Formula	Case	Functional	Result
B2 AlSc	-	DFT-PBE	near-Fermi-level density of states (DOS, window half-width ≈ 0.2 eV) 0.425 states/eV per atom; average vF 4.542 10⁵ m/s
GeSSe	two-dimensional (2D) nanosheet	PBE+D3(BJ)	lowest ω_opt(Γ) (< 0 if imaginary) 134.3 1/cm